| crystal | case | method | remark | log10 of an upper bound on the rate constant in cm³ molecule⁻¹ s⁻¹ (100 °C, high-pressure limit) | log10 of an upper bound on the rate constant in cm³ molecule⁻¹ s⁻¹ (200 °C, high-pressure limit) | log10 of an upper bound on the rate constant in cm³ molecule⁻¹ s⁻¹ (300 °C, high-pressure limit) | log10 of an upper bound on the rate constant in cm³ molecule⁻¹ s⁻¹ (400 °C, high-pressure limit) |
|---|---|---|---|---|---|---|---|
| formation of TaBr4 and SiBrCl3 from TaBr5 and SiCl3 via gas-phase abstraction | - | collision theory for hard spheres 5 Å across | not checked against measurements; no saddle was found, and the real rate may be far lower | -9.7 | -9.6 | -9.6 | -9.5 |
| the gas-phase oxidative addition Rh(acac)(CO) + HI → RhH(acac)I(CO) | acac: acetylacetonate | collision theory for hard spheres 5 Å across | not checked against measurements; no saddle was found, and the real rate may be far lower; may be far slower at low pressure | -9.6 | -9.6 | -9.5 | -9.5 |
| the gas-phase ligand exchange AlF3 + Al(CH3)2Cl → AlClF2 + Al(CH3)2F | - | collision-limit rate theory on PBE0-D3(BJ)//ωB97X-D3(BJ) | not checked against measurements; no saddle was found, and the real rate may be far lower; the pair may be trapped as a complex | -9.6 | -9.5 | -9.5 | -9.4 |
| the gas-phase ligand exchange RhCl(CO)2 + SiH3N(CH3)2 → Rh(N(CH3)2)(CO)2 + SiH3Cl | - | collision-limit rate theory on r2SCAN-D4//ωB97X-D3(BJ) | not checked against measurements; no saddle was found, and the real rate may be far lower; the pair may be trapped as a complex | -11.6 | -11.4 | -11.2 | -11.1 |
| the gas-phase ligand exchange Nb(CH3)3Cl2 + Al(CH3)3 → Nb(CH3)4Cl + Al(CH3)2Cl | - | collision-limit rate theory on r2SCAN-D4//ωB97X-D3(BJ) | not checked against measurements; no saddle was found, and the real rate may be far lower; a second search found a slower path, over a saddle | -12.5 | -11.8 | -11.3 | -10.9 |
| ligand redistribution MoO2Br2(g) + AlH(CH3)2(g) → MoH(O)2Br(g) + Al(CH3)2Br(g) | - | collision theory for hard spheres 5 Å across | not checked against measurements; no saddle was found, and the real rate may be far lower | -9.5 | -9.4 | -9.4 | -9.4 |
| gas-phase ligand exchange ZnCl2 + SiH3N(CH3)2 → Zn(N(CH3)2)Cl + SiH3Cl | - | collision-limit rate theory on PW6B95-D3(BJ)//ωB97X-D3(BJ) | not checked against measurements; no saddle was found, and the real rate may be far lower | -19.5 | -17.3 | -15.9 | -14.9 |
| the gas-phase oxidative addition Rh(acac)(CO) + SiH2Cl2 → RhH(SiHCl2)(acac)(CO) | acac: acetylacetonate | collision theory for hard spheres 5 Å across | not checked against measurements; no saddle was found, and the real rate may be far lower; may be far slower at low pressure | -9.6 | -9.5 | -9.5 | -9.5 |